Relaxed structures from a DFT study of interstitial H near the interface of monoclinic ZrO2(001) on amorphous SiO2

They can include metastable forms and reference structures, such as a clean host or a free molecule. Learned potentials proposed many of the starting structures, and made any amorphous part.

A periodic cell (HO178Si39Zr50, charge -1), relaxed in r2SCAN:
268
Lattice="11.5549 0 0 0.1303 11.6515 0 0 0 26.6745" pbc="T T T"
O 10.611 1.835 0.103
O 0.564 4.106 0.052
O 2.909 8.695 0.085
O 8.03 8.895 0.104
O 3.492 11.401 0.06
O 1.188 6.793 0.195
O 6.232 4.181 0.307
O 2.807 2.28 0.495
O 9.759 5.337 0.536
O 0.607 9.374 0.489
O 7.516 0.252 0.62
Zr 5.744 11.472 0.682
O 5.483 7.054 0.78
Zr 3.552 6.809 0.997
Zr 10.095 9.067 0.987
Zr 0.813 2.236 1.244
Zr 7.847 4.506 1.24
Zr 9.206 0.773 1.404
Zr 4.789 3.199 1.396
Zr 0.156 5.618 1.594
Zr 2.445 10.166 1.551
Zr 6.883 8.023 1.673
O 1.22 0.305 1.784
O 8.399 2.694 1.814
O 3.671 4.903 1.765
O 5.936 9.791 1.896
O 10.757 7.409 2.024
O 5.522 1.444 2.37
O 10.215 10.764 2.411
O 7.817 6.196 2.47
O 0.928 3.797 2.56
O 3.327 8.427 2.579
O 8.704 8.712 2.733
O 10.918 1.738 2.758
O 6.362 4.023 2.84
O 1.755 6.309 2.812
O 3.919 11.04 2.775
O 3.562 2.85 3.237
O 10.422 5.147 3.241
O 8.203 0.545 3.293
O 1.262 9.8 3.272
O 5.942 7.624 3.51
Zr 7.215 2.299 3.724
Zr 2.66 4.634 3.739
Zr 9.588 7.018 3.744
Zr 0.357 11.642 3.689
Zr 4.896 9.415 3.776
Zr 4.016 1.047 4.044
Zr 8.749 10.373 4.116
Zr 10.955 3.37 4.181
Zr 6.386 5.718 4.194
Zr 1.803 7.992 4.152
O 1.967 0.758 4.436
O 8.942 3.038 4.533
O 4.379 5.397 4.505
O 6.728 10.088 4.487
O 11.34 7.585 4.596
O 5.912 1.315 5.057
O 1.321 3.652 5.129
O 8.293 5.966 5.142
O 10.636 10.629 5.07
O 3.682 8.306 5.182
O 11.259 1.463 5.369
O 6.677 3.792 5.423
O 2.105 6.107 5.443
O 9.05 8.437 5.403
O 4.433 10.799 5.375
O 3.625 2.065 5.924
O 1.38 9.051 5.936
O 10.585 4.411 5.988
O 8.353 11.391 5.951
O 6.013 6.634 6.083
Zr 1.613 1.728 6.342
Zr 8.554 4.067 6.406
Zr 3.971 6.384 6.434
Zr 10.951 8.667 6.398
Zr 6.343 11.031 6.351
Zr 9.987 0.403 6.75
Zr 5.363 2.752 6.757
Zr 0.787 5.083 6.831
Zr 7.773 7.387 6.83
Zr 3.143 9.716 6.787
O 6.792 9.181 7.141
O 2.188 11.529 7.093
O 9.057 2.24 7.177
O 4.427 4.557 7.195
O 11.427 6.893 7.272
O 6.251 1.043 7.698
O 10.968 10.348 7.689
O 1.663 3.364 7.756
O 8.643 5.684 7.814
O 4.037 8.007 7.802
O 0.113 1.274 7.988
O 4.835 10.579 7.982
O 7.084 3.629 8.05
O 2.482 5.934 8.094
O 9.443 8.236 8.078
O 2.014 9.347 8.54
O 8.886 0.067 8.563
O 4.293 2.426 8.579
O 11.233 4.722 8.666
O 6.72 7.071 8.734
Zr 7.978 1.874 8.976
Zr 5.725 8.865 9.012
Zr 1.101 11.187 8.954
Zr 3.354 4.222 9.058
Zr 10.311 6.548 9.137
Zr 4.724 0.591 9.358
Zr 0.16 2.897 9.434
Zr 9.462 9.902 9.421
Zr 7.153 5.233 9.508
Zr 2.52 7.605 9.509
O 2.725 0.204 9.748
O 7.467 9.584 9.785
O 9.712 2.449 9.925
O 5.145 4.898 9.939
O 0.54 7.134 9.951
O 6.637 0.835 10.314
O 11.355 10.168 10.275
O 2.026 3.179 10.37
O 4.459 7.788 10.43
O 9.021 5.413 10.477
O 0.441 0.959 10.579
O 7.4 3.299 10.61
O 5.21 10.305 10.576
O 2.875 5.615 10.71
O 9.762 7.954 10.78
O 4.345 1.634 11.136
O 2.129 8.918 11.16
O 9.049 11.025 11.204
O 11.335 3.891 11.331
Zr 2.275 1.194 11.645
O 6.747 6.152 11.604
Zr 9.287 3.618 11.688
Zr 4.737 5.952 11.741
Zr 7.135 10.533 11.693
Zr 0.102 8.304 11.762
Zr 6.165 2.199 11.866
Zr 3.888 9.552 11.953
Zr 10.87 11.58 11.974
Zr 1.562 4.624 12.126
O 7.583 8.804 12.437
O 3.11 11.239 12.421
Zr 8.48 7.067 12.463
O 5.022 3.874 12.593
O 1.469 6.902 12.569
O 11.041 9.831 12.789
O 9.682 1.647 12.876
O 2.568 2.912 12.944
O 7.261 0.667 12.961
O 4.029 7.769 13.034
O 0.748 0.675 13.122
O 7.657 3.076 13.14
O 9.425 4.942 13.19
O 10.561 7.084 13.239
O 5.514 10.586 13.183
O 3.28 5.489 13.399
Si 4.028 3.083 13.634
Si 2.695 7.002 13.625
O 4.798 1.583 13.692
Si 8.298 1.702 13.738
O 0.472 4.827 13.739
Si 10.662 5.613 14.019
Si 5.038 0.028 14.332
O 8.165 7 14.458
O 1.456 10.335 14.491
Si 0.503 0.352 14.793
H 11.476 1.717 14.994
O 2.202 7.726 14.977
O 3.933 3.551 15.132
O 10.711 11.221 15.118
O 3.929 11.14 15.165
O 8.21 1.685 15.361
O 6.153 0.233 15.474
Si 1.506 9.12 15.522
O 10.48 5.434 15.618
O 8.967 9.238 15.632
Si 8.314 7.76 15.862
O 1.588 0.583 16.046
O 11.537 8.806 15.981
Si 10.367 9.941 16.036
Si 6.902 1.375 16.317
Si 2.911 11.214 16.412
O 6.012 2.732 16.532
O 6.849 7.884 16.522
Si 4.617 3.579 16.58
O 2.41 9.701 16.773
O 4.784 5.154 16.904
Si 10.367 5.942 17.142
O 9.16 7.011 17.06
O 3.529 2.933 17.57
O 0.201 6.633 17.603
O 10.263 10.455 17.565
O 3.532 0.248 17.689
O 4.644 7.738 17.746
O 7.221 0.761 17.781
Si 6.152 8.356 17.882
Si 4.24 6.186 18.034
O 6.4 9.942 17.986
O 2.658 6.063 18.246
O 10.119 4.781 18.296
Si 3.128 1.634 18.43
O 1.559 1.64 18.791
Si 1.22 6.469 18.837
Si 7.086 11.161 18.804
Si 10.133 10.726 19.13
O 6.72 7.728 19.285
O 5.016 5.708 19.372
O 10.802 0.427 19.519
O 8.536 10.815 19.47
Si 10.825 4.445 19.748
O 1.331 7.841 19.669
O 4.037 1.753 19.755
O 0.64 5.31 19.814
Si 0.403 1.485 19.907
O 11.193 2.9 20.009
O 10.844 9.529 19.977
O 5.998 11.469 19.964
Si 6.207 6.464 20.148
O 7.445 5.469 20.394
Si 0.735 9.047 20.534
O 1.834 10.251 20.509
Si 4.854 0.795 20.75
O 9.868 4.85 21
O 1.165 1.017 21.292
O 3.689 0.017 21.616
O 5.866 1.728 21.593
Si 8.398 5.012 21.616
O 5.558 6.857 21.595
Si 2.212 11.357 21.646
O 5.29 4.231 22.075
O 0.567 8.592 22.09
O 7.807 3.593 22.207
Si 6.298 3.015 22.44
Si 5.108 5.731 22.668
O 8.367 6.184 22.764
O 1.748 10.703 23.086
O 3.609 5.855 23.197
Si 0.778 9.423 23.461
O 6.108 2.501 23.974
O 6.075 5.866 23.963
O 10.901 9.899 24.024
Si 7.48 6.627 24.066
O 7.228 8.201 24.31
O 10.222 0.692 24.397
O 1.734 4.698 24.413
O 11.356 2.985 24.475
O 8.39 10.465 24.547
O 3.573 1.439 24.637
Si 3.248 5.186 24.637
O 1.366 8.471 24.633
O 10.812 5.509 24.814
Si 9.915 10.845 24.863
Si 4.847 2.44 24.963
O 4.173 3.901 25.011
Si 0.354 4.368 25.119
Si 11.208 1.603 25.258
Si 7.38 9.462 25.341
O 8.242 6.05 25.383
O 1.152 1.039 25.691
O 3.469 6.227 25.798
Si 9.795 6.239 25.835
O 6.043 10.25 25.76
Si 2.783 1.078 26.014
O 10.235 7.755 26.054
Si 1.408 8.277 26.235
O 5.276 1.836 26.421
O 10.065 10.84 26.481

A periodic cell (HO178Si39Zr50, charge -1), relaxed in r2SCAN:
268
Lattice="11.5549 0 0 0.1303 11.6515 0 0 0 26.6745" pbc="T T T"
O 0.558 4.103 0.045
O 10.61 1.83 0.099
O 2.9 8.69 0.08
O 8.023 8.904 0.115
O 3.491 11.398 0.064
O 1.173 6.791 0.17
O 6.227 4.184 0.305
O 2.804 2.274 0.496
O 9.748 5.333 0.53
O 0.601 9.368 0.481
O 7.511 0.245 0.623
Zr 5.734 11.473 0.704
O 5.471 7.052 0.787
Zr 3.54 6.802 0.994
Zr 10.091 9.059 0.988
Zr 0.81 2.225 1.242
Zr 7.843 4.496 1.241
Zr 9.201 0.763 1.403
Zr 4.788 3.197 1.399
Zr 0.149 5.613 1.586
Zr 2.437 10.156 1.552
Zr 6.877 8.015 1.68
O 1.212 0.292 1.781
O 8.393 2.682 1.812
O 3.658 4.891 1.754
O 5.932 9.784 1.904
O 10.751 7.401 2.024
O 5.516 1.431 2.368
O 10.21 10.751 2.407
O 7.808 6.183 2.47
O 0.923 3.787 2.553
O 3.321 8.415 2.579
O 8.7 8.696 2.743
O 10.912 1.725 2.754
O 6.356 4.009 2.836
O 1.749 6.302 2.795
O 3.914 11.026 2.778
O 3.567 2.841 3.248
O 10.414 5.131 3.23
O 8.197 0.527 3.294
O 1.256 9.785 3.278
O 5.94 7.614 3.516
Zr 7.206 2.281 3.723
Zr 2.649 4.622 3.734
Zr 0.345 11.626 3.69
Zr 9.58 6.998 3.75
Zr 4.885 9.397 3.783
Zr 4.006 1.031 4.049
Zr 8.743 10.357 4.12
Zr 10.948 3.354 4.176
Zr 6.379 5.702 4.193
Zr 1.793 7.973 4.155
O 1.956 0.748 4.424
O 8.936 3.014 4.531
O 4.369 5.399 4.483
O 6.721 10.064 4.492
O 11.332 7.554 4.606
O 5.904 1.295 5.054
O 1.312 3.627 5.121
O 8.285 5.944 5.141
O 10.63 10.607 5.069
O 3.672 8.282 5.189
O 11.246 1.439 5.369
O 6.668 3.77 5.412
O 2.091 6.082 5.425
O 9.046 8.412 5.424
O 4.424 10.767 5.388
O 3.615 2.011 5.937
O 10.572 4.399 5.977
O 1.374 9.001 5.958
O 8.345 11.368 5.954
O 6.004 6.604 6.09
Zr 1.601 1.691 6.34
Zr 8.545 4.036 6.403
Zr 3.956 6.36 6.426
Zr 10.944 8.631 6.416
Zr 6.338 10.993 6.357
Zr 9.98 0.371 6.756
Zr 5.358 2.723 6.751
Zr 0.777 5.056 6.825
Zr 7.76 7.36 6.844
Zr 3.133 9.678 6.809
O 4.38 4.51 7.141
O 2.15 11.475 7.066
O 9.053 2.209 7.181
O 6.791 9.158 7.158
O 11.434 6.873 7.312
O 6.242 1.001 7.696
O 1.647 3.332 7.74
O 10.956 10.31 7.686
O 8.63 5.65 7.812
O 4.032 7.962 7.823
O 0.097 1.236 7.993
O 7.07 3.59 8.026
O 4.825 10.533 8.001
O 2.457 5.91 8.064
O 9.438 8.193 8.124
O 8.876 0.02 8.576
O 4.315 2.407 8.586
O 2.019 9.32 8.596
O 11.216 4.684 8.65
O 6.721 7.056 8.739
Zr 7.955 1.834 8.975
Zr 3.334 4.195 9.027
Zr 5.711 8.834 9.04
Zr 1.088 11.158 8.957
Zr 10.31 6.505 9.171
Zr 4.717 0.552 9.343
Zr 0.141 2.863 9.432
Zr 9.45 9.867 9.44
Zr 7.147 5.197 9.488
Zr 2.51 7.538 9.534
O 2.708 0.244 9.669
O 5.13 4.912 9.833
O 7.445 9.568 9.809
O 9.696 2.37 9.931
O 0.531 7.042 10.059
O 6.632 0.77 10.32
O 2.011 3.157 10.347
O 11.336 10.164 10.263
O 9.027 5.361 10.457
O 4.447 7.769 10.471
O 0.453 0.924 10.619
O 7.386 3.256 10.584
O 2.844 5.607 10.646
O 5.158 10.228 10.646
O 9.778 7.899 10.87
O 4.327 1.543 11.119
O 11.289 3.852 11.281
O 2.135 8.708 11.274
O 9.041 10.949 11.259
Zr 2.322 1.153 11.623
O 6.775 6.12 11.552
Zr 9.253 3.568 11.663
Zr 4.732 5.909 11.678
Zr 7.082 10.489 11.724
Zr 6.143 2.123 11.887
Zr 0.178 8.136 11.905
Zr 10.856 11.518 11.94
Zr 1.523 4.572 12.103
Zr 3.895 9.381 12.072
O 2.916 11.06 12.279
O 5.163 3.862 12.431
Zr 8.468 7.027 12.438
O 7.481 8.749 12.446
O 1.555 6.674 12.826
O 11.153 9.794 12.794
O 9.672 1.582 12.882
O 2.572 2.848 12.892
O 7.25 0.582 13.004
O 7.664 3.01 13.117
O 4.072 7.469 13.115
O 0.634 0.841 13.232
O 9.351 4.932 13.168
O 3.388 5.099 13.163
O 5.386 10.63 13.236
O 10.608 6.992 13.298
Si 3.977 3.435 13.514
O 4.848 1.709 13.618
Si 8.287 1.642 13.731
O 0.366 4.588 13.715
Si 10.633 5.489 14.018
Si 2.781 6.73 13.97
Si 4.986 0.198 14.299
O 1.497 10.357 14.434
O 8.201 7.047 14.451
Si 0.592 0.106 14.657
O 2.327 8.042 14.903
O 4.011 3.573 15.101
O 10.745 11.359 15.122
O 3.767 11.506 15.085
H 2.853 5.894 15.176
O 8.199 1.658 15.357
O 6.057 0.299 15.511
O 10.446 5.343 15.625
Si 1.573 9.235 15.585
O 9.027 9.312 15.576
Si 8.373 7.826 15.833
O 1.382 0.764 15.932
O 11.596 8.984 16.056
Si 10.372 10.057 16.058
Si 6.875 1.425 16.315
Si 2.825 11.521 16.377
Si 4.671 3.694 16.544
O 6.93 7.96 16.537
O 6.046 2.814 16.559
O 4.866 5.275 16.84
O 2.397 9.998 16.782
O 9.258 7.096 17.011
Si 10.394 5.955 17.113
O 0.265 6.616 17.509
O 3.446 0.543 17.63
O 3.567 3.173 17.607
O 10.179 10.604 17.556
O 4.694 7.826 17.728
O 7.224 0.827 17.779
Si 6.21 8.419 17.888
Si 4.288 6.268 17.989
O 6.46 10.002 18.003
O 2.707 6.157 18.227
O 10.117 4.858 18.319
Si 3.126 1.891 18.465
O 1.553 1.891 18.815
Si 1.246 6.525 18.785
Si 7.093 11.247 18.816
Si 10.125 10.852 19.137
O 5.047 5.762 19.328
O 6.749 7.778 19.297
O 10.837 0.54 19.475
O 8.539 10.95 19.522
O 1.288 7.925 19.582
O 4.041 1.89 19.784
Si 10.828 4.544 19.773
O 0.664 5.386 19.787
Si 0.404 1.611 19.923
O 10.845 9.64 19.949
O 5.954 11.55 19.925
O 11.158 2.998 20.081
Si 6.216 6.507 20.143
O 7.448 5.509 20.401
Si 0.731 9.118 20.494
O 1.84 10.314 20.48
Si 4.847 0.882 20.746
O 9.883 4.974 21.022
O 1.17 1.082 21.278
O 3.679 0.093 21.595
O 5.895 1.766 21.595
Si 8.402 5.075 21.631
O 5.539 6.884 21.581
Si 2.207 11.412 21.63
O 0.573 8.639 22.045
O 5.3 4.258 22.064
O 7.825 3.645 22.218
Si 6.317 3.056 22.448
Si 5.098 5.756 22.659
O 8.352 6.242 22.777
O 1.737 10.742 23.059
O 3.597 5.862 23.185
Si 0.775 9.449 23.436
O 6.113 2.533 23.978
O 6.057 5.891 23.958
O 10.891 9.906 23.997
Si 7.459 6.654 24.082
O 7.2 8.223 24.329
O 10.222 0.692 24.394
O 1.719 4.718 24.405
O 11.362 2.98 24.469
O 3.579 1.437 24.637
Si 3.237 5.194 24.628
O 1.366 8.5 24.612
O 8.384 10.472 24.552
O 10.789 5.497 24.807
Si 9.912 10.845 24.858
Si 4.846 2.448 24.963
O 4.157 3.903 24.997
Si 0.345 4.369 25.115
Si 11.209 1.6 25.256
O 8.223 6.06 25.389
Si 7.371 9.481 25.358
O 1.154 1.034 25.686
O 3.467 6.233 25.789
Si 9.78 6.237 25.832
O 6.033 10.266 25.77
Si 2.786 1.075 26.014
O 10.223 7.753 26.047
Si 1.402 8.278 26.218
O 5.274 1.843 26.421
O 10.068 10.833 26.475

A periodic cell (HO178Si39Zr50, charge -1), relaxed in r2SCAN:
268
Lattice="11.5549 0 0 0.1303 11.6515 0 0 0 26.6745" pbc="T T T"
O 0.576 4.132 0.043
O 10.609 1.868 0.1
O 2.919 8.714 0.097
O 8.037 8.921 0.109
O 3.49 11.416 0.061
O 1.183 6.824 0.179
O 6.23 4.196 0.3
O 2.801 2.296 0.486
O 9.774 5.361 0.542
O 0.614 9.4 0.489
O 7.521 0.278 0.603
Zr 5.75 11.493 0.668
O 5.479 7.075 0.785
Zr 3.55 6.826 1.009
Zr 10.101 9.091 0.988
Zr 0.811 2.257 1.243
Zr 7.844 4.53 1.233
Zr 9.204 0.799 1.399
Zr 4.785 3.215 1.387
Zr 0.158 5.643 1.589
Zr 2.441 10.187 1.559
Zr 6.878 8.049 1.675
O 1.216 0.327 1.785
O 8.397 2.72 1.811
O 3.668 4.916 1.764
O 5.926 9.817 1.891
O 10.758 7.436 2.026
O 5.515 1.459 2.357
O 10.208 10.787 2.403
O 0.919 3.819 2.549
O 7.81 6.217 2.463
O 3.319 8.446 2.589
O 8.7 8.731 2.736
O 10.91 1.758 2.755
O 6.356 4.042 2.833
O 1.756 6.329 2.806
O 3.906 11.054 2.787
O 3.553 2.863 3.229
O 10.415 5.168 3.234
O 8.19 0.562 3.282
O 1.248 9.817 3.274
O 5.935 7.645 3.509
Zr 0.213 0.009 3.691
Zr 7.204 2.317 3.72
Zr 2.651 4.647 3.735
Zr 9.578 7.034 3.746
Zr 4.883 9.431 3.781
Zr 4.003 1.064 4.042
Zr 8.738 10.395 4.113
Zr 10.94 3.39 4.173
Zr 6.375 5.735 4.19
Zr 1.789 8.009 4.155
O 1.951 0.777 4.43
O 8.928 3.045 4.537
O 4.366 5.419 4.497
O 6.717 10.1 4.488
O 11.328 7.589 4.606
O 5.896 1.335 5.05
O 1.3 3.671 5.108
O 8.276 5.984 5.135
O 10.62 10.648 5.066
O 3.666 8.322 5.188
O 11.241 1.48 5.373
O 6.663 3.811 5.419
O 2.091 6.124 5.443
O 9.038 8.453 5.412
O 4.421 10.809 5.384
O 3.605 2.077 5.915
O 1.362 9.06 5.94
O 8.334 11.417 5.942
O 10.563 4.439 5.975
O 5.995 6.65 6.082
Zr 1.593 1.737 6.337
Zr 8.537 4.076 6.409
Zr 3.953 6.399 6.435
Zr 10.935 8.68 6.407
Zr 6.331 11.032 6.353
Zr 5.342 2.766 6.748
Zr 9.961 0.421 6.757
Zr 0.763 5.103 6.818
Zr 7.75 7.403 6.834
Zr 3.123 9.723 6.796
O 2.156 11.531 7.082
O 9.045 2.261 7.2
O 4.396 4.566 7.175
O 6.781 9.197 7.151
O 11.418 6.92 7.302
O 6.226 1.048 7.695
O 1.619 3.382 7.709
O 10.934 10.36 7.684
O 8.612 5.697 7.808
O 4.015 8.01 7.81
O 0.085 1.272 8.001
O 7.054 3.635 8.048
O 4.814 10.575 7.989
O 2.454 5.943 8.103
O 9.418 8.243 8.101
O 8.841 0.07 8.563
O 4.27 2.438 8.559
O 11.186 4.733 8.648
O 1.99 9.352 8.558
O 6.694 7.089 8.738
Zr 7.923 1.88 8.999
Zr 3.324 4.23 9.044
Zr 5.688 8.872 9.038
Zr 1.083 11.195 8.959
Zr 10.292 6.561 9.155
Zr 4.712 0.593 9.334
Zr 0.102 2.909 9.407
Zr 9.418 9.915 9.421
Zr 7.118 5.243 9.495
Zr 2.507 7.603 9.534
O 2.701 0.236 9.706
O 7.425 9.608 9.804
O 5.112 4.921 9.91
O 9.659 2.414 9.953
O 0.515 7.113 10.021
O 6.589 0.859 10.337
O 1.958 3.209 10.27
O 11.31 10.206 10.262
O 4.417 7.83 10.449
O 8.987 5.425 10.459
O 0.446 0.988 10.626
O 7.335 3.32 10.621
O 5.158 10.312 10.613
O 2.857 5.628 10.738
O 9.746 7.969 10.818
O 4.298 1.62 11.08
O 2.099 8.881 11.196
O 9.004 11.049 11.218
O 11.266 3.889 11.294
Zr 2.327 1.218 11.624
O 6.722 6.154 11.602
Zr 9.216 3.637 11.672
Zr 7.071 10.571 11.71
Zr 4.723 5.839 11.783
Zr 0.099 8.295 11.814
Zr 6.037 2.257 11.926
Zr 10.809 11.633 11.912
Zr 3.868 9.493 12.005
Zr 1.494 4.601 12.071
O 7.53 8.829 12.449
O 2.997 11.178 12.378
O 4.878 3.868 12.508
Zr 8.434 7.09 12.457
O 2.539 2.976 12.725
O 1.455 6.894 12.684
O 11.05 9.904 12.773
O 9.65 1.663 12.875
O 7.191 0.695 12.989
O 7.619 3.101 13.143
O 3.995 7.652 13.083
O 9.372 4.981 13.163
O 5.464 10.639 13.211
O 0.67 0.627 13.255
O 10.538 7.107 13.277
O 3.22 5.329 13.503
O 4.594 1.589 13.644
Si 8.255 1.722 13.717
O 0.402 4.777 13.71
Si 2.697 6.858 13.714
Si 3.841 3.235 13.878
Si 10.625 5.604 14.004
Si 4.973 0.124 14.335
O 1.572 9.864 14.339
O 8.116 6.986 14.456
Si 0.816 11.341 14.557
H 2.826 2.982 14.927
O 4.983 3.777 14.962
O 10.856 11.08 15.137
O 2.28 7.442 15.172
O 3.936 11.056 15.178
O 8.27 1.655 15.338
O 6.023 0.471 15.521
O 10.45 5.409 15.61
Si 1.581 8.837 15.613
O 9.005 9.184 15.601
O 1.498 0.338 15.82
Si 8.296 7.728 15.859
O 11.58 8.69 16.017
Si 10.404 9.825 16.067
Si 7.004 1.422 16.368
Si 2.9 11.15 16.394
O 6.848 7.886 16.544
Si 4.97 3.656 16.552
O 2.422 9.627 16.768
O 6.329 2.807 16.895
O 4.912 5.189 17.067
Si 10.355 5.915 17.135
O 9.16 6.999 17.058
O 3.704 2.876 17.246
O 0.206 6.582 17.595
O 10.265 10.34 17.575
O 3.391 0.254 17.667
O 7.433 0.64 17.713
O 4.656 7.764 17.82
Si 6.181 8.348 17.923
O 6.471 9.924 18.034
Si 4.257 6.209 18.126
O 2.666 6.048 18.247
Si 3.183 1.75 18.275
O 10.099 4.77 18.298
O 1.613 1.888 18.661
Si 1.221 6.436 18.837
Si 7.191 11.152 18.805
Si 10.204 10.729 19.122
O 10.937 0.433 19.324
O 6.76 7.712 19.314
O 4.947 5.792 19.529
O 8.623 10.828 19.526
O 4.104 1.839 19.596
Si 10.807 4.438 19.748
O 1.326 7.817 19.652
Si 0.472 1.543 19.771
O 0.636 5.284 19.815
O 6.069 11.564 19.894
O 11.162 2.885 19.981
O 10.914 9.575 20.016
Si 6.218 6.494 20.223
O 7.437 5.467 20.428
Si 0.8 9.044 20.533
O 1.926 10.219 20.46
Si 4.89 0.887 20.634
O 9.868 4.849 21.009
O 1.239 1.028 21.129
O 3.734 0.09 21.49
O 5.861 1.82 21.513
Si 8.404 5.016 21.642
Si 2.271 11.38 21.552
O 5.637 6.924 21.686
O 5.306 4.29 22.099
O 0.645 8.609 22.093
O 7.818 3.601 22.238
Si 6.295 3.051 22.433
Si 5.132 5.78 22.719
O 8.377 6.186 22.793
O 1.791 10.767 23.008
O 3.624 5.91 23.217
Si 0.834 9.485 23.441
O 6.08 2.483 23.942
O 6.085 5.873 24.025
O 10.951 9.963 23.99
Si 7.491 6.638 24.093
O 7.24 8.215 24.317
O 10.211 0.729 24.395
O 1.732 4.736 24.394
O 11.37 3.007 24.469
O 8.421 10.462 24.532
O 3.555 1.446 24.63
Si 3.246 5.209 24.639
O 1.413 8.552 24.633
O 10.811 5.529 24.811
Si 9.938 10.868 24.85
Si 4.83 2.445 24.946
O 4.165 3.91 24.985
Si 0.36 4.394 25.113
Si 11.205 1.629 25.257
Si 7.399 9.481 25.338
O 8.25 6.07 25.414
O 1.143 1.046 25.688
O 6.061 10.275 25.745
O 3.468 6.229 25.816
Si 9.808 6.264 25.843
Si 2.773 1.089 26.013
O 10.243 7.784 26.045
Si 1.421 8.311 26.232
O 5.269 1.853 26.405
O 10.083 10.859 26.468
